First-principles data

With DFT-PBEsol, we obtain for Ag5Al4 (1 1 0) (I4/mmm) (12.3 Å slab) (remark: doubtful) a N(E) within ~0.2 eV of E_F of 0.308 states/eV per atom. Calculations on MgAl3Sc2Cd2 (Immm) with DFT-r2SCAN yield an average distance d_avg from Al to the 14 nearest atoms of 3.178 Å. With HSE12s, we obtain for Cu5Zn2Al (1 0 0) (I4/mmm) (9.3 Å slab) (remark: doubtful: it includes the strain energy of another functional's geometry) a surface energy γ of 1.28 J m⁻². Calculations on HfPd2P2 (11-20) (P-3m1) (7.8 Å slab) with optB88-vdW (remark: doubtful: it includes the strain energy of another functional's geometry) yield a surface energy γ of 1.26 J m⁻². With HISS, we obtain for Hf2Ta2Se7Te (Pm) a N(E) within ~0.4 eV of E_F of 0.281 states/eV per atom. With DFT-r2SCAN, we obtain for a neutral missing Ga atom (site 1 of 3) in Sr3Ga3N5 (P-1) (44-atom supercell) a cell spin magnetic moment of 3 Bohr magnetons and a max. atomic spin moment m_s of 0.688 Bohr magnetons. Calculations on a neutral Na vacancy in Na3N (Pm-3m) (32-atom cell, N-rich) with r2SCAN+D3(BJ) (remark: doubtful: it includes the strain energy of another functional's geometry) yield a formation energy E_f of 2.26 eV. With DFT-PBEsol, we obtain for CaNbO4 (P-1) a low-frequency dielectric constant of 11.1. With PET-OMat-S (machine-learned potential), we obtain for Te substituting for Se in Cs2NbSeCl5 (I4mm) (sublattice concentration 1/4) an energy of substitution of 0.78 eV. Calculations on a neutral missing Te atom (next to 3 Ca and 3 Sr) in Sr2Ca3LaTe6 (C2/m) (vs. pure elements, 36 atoms/cell) with DFT-HSE06 (remark: doubtful: it includes the strain energy of another functional's geometry) yield a formation energy E_f of 4.40 eV. With sX-LDA, we obtain for TlO4Br (0 0 1) (Pnma) (11.4 Å slab) a CBM depth below vacuum of 3.80 eV. With DFT-PBEsol, we obtain for ScZr4Ru5 (1 1 0) (P4/mmm) (4.6 Å slab) a surface energy γ of 2.18 J m⁻². Calculations on a neutral Li antisite on the Ge site in Li2CoGeS4 (Pc) (32-atom supercell) with DFT-r2SCAN yield a cell spin magnetic moment of 15 Bohr magnetons and a max. atomic spin moment m_s of 2.574 Bohr magnetons. With DFT (LDA), we obtain for Cl substituting for C in vanadium aluminum carbide MAX phase (P63/mmc) (sublattice concentration 1/8) (remark: doubtful: it includes the strain energy of another functional's geometry) an energy of substitution of 2.71 eV. Calculations on the (001) surface of RbBeF3 (P212121) (12.5 Å film) with SevenNet-0 (machine-learned potential) yield a surface energy γ of 0.16 J m⁻². With DFT (LDA), we obtain for a neutral missing P atom in Ca5P3H (P63/mcm) (vs. pure elements, 36 atoms/cell) (remark: doubtful: it includes the strain energy of another functional's geometry) a formation energy E_f of 4.07 eV. Calculations on InGa4AlAs3N3 (P1) with r2SCANh yield a computed energy gap of 0.69 eV. With DFT (LDA), we obtain for Nb substituting for W (next to 6 Te) in W2Mo2S3Te5 (P3m1) (25% Nb) (remark: doubtful) a cell spin magnetic moment of 0.438 Bohr magnetons and a max. atomic spin moment m_s of 0.164 Bohr magnetons. Calculations on Ti7CN6 (C2/m) with MS0 yield a N(E) within ~0.4 eV of E_F of 0.380 states/eV per atom. With PET-MAD-S 1.6 (machine-learned potential), we obtain for WMoAl2N4 (P3m1) a lowest optical-branch frequency at the BZ center (negative for an imaginary mode) of 62.54 cm⁻¹. Calculations on Sc2S (10-10) (P63/mmc) (14.8 Å slab) with DFT-PBEsol yield a computed energy gap of 0.00 eV. With DFT-PBEsol, we obtain for Y3PdAg2 (11-20) (P-3m1) (10.0 Å slab) a vacuum work function of 3.28 eV. With DFT-PBEsol, we obtain for the neutral C interstitial in Ni7Si (Fm-3m) (32-atom supercell) (remark: doubtful) a cell spin magnetic moment of 6.41 Bohr magnetons. Calculations on Ti substituting for Pt in CoPt3 (Pm-3m) (1 in 24) with DFT-PBEsol (remark: doubtful) yield a cell spin magnetic moment of 19.65 Bohr magnetons. With HSE06+BSE, we obtain for a 2D form of ordered MoS1.5Te0.5 (Pmc21) (1 monolayer) a binding energy of the lowest zero-momentum exciton of 0.500 eV and a lowest bright exciton energy of 1.507 eV. Calculations on NbWMo3 (1 1 0) (I4mm) (4.5 Å slab) with r2SCAN+SOC (remark: doubtful: it includes the strain energy of another functional's geometry) yield a surface energy γ of 2.96 J m⁻². Calculations on a neutral missing Ge atom in ZrGe2Si3N8 (Imm2) (28-atom supercell) with PBEsol+SOC (remark: doubtful: the moment doesn't fit the electron count, so bands are partly filled on this k-mesh) yield a cell spin magnetic moment of 1.548 Bohr magnetons, a max. atomic spin moment m_s of 0.386 Bohr magnetons and a largest orbital moment magnitude on any atom of 0.001 Bohr magnetons. With DFT-HSE06, we obtain for TiFeSi (P-62m) a N(E) within ~0.4 eV of E_F of 0.382 states/eV per atom, a near-E_F spin polarization of -32.23 % and a max. atomic spin moment m_s of 2.563 Bohr magnetons. With DFT-PBEsol, we obtain for Co substituting for Al in MnFe2Al (I4/mmm) (sublattice concentration 1/8) (remark: doubtful: the moment doesn't fit the electron count, so bands are partly filled on this k-mesh) a computed gap between the highest occupied and lowest unoccupied levels of 0.000 eV. Calculations on a (10-11) slab of vanadium sesquisulfide (V2S3) (R-3c) (7.0 Å slab) with MACE-MPA-0 (machine-learned potential) yield a surface energy γ of 0.87 J m⁻². Calculations on CaRhGe3 (I4mm) with HISS yield a N(E) within ~0.4 eV of E_F of 0.296 states/eV per atom. Calculations on GaB3N2P2 (Cm) with HSEsol yield a N(E) within ~0.4 eV of E_F of 0.094 states/eV per atom.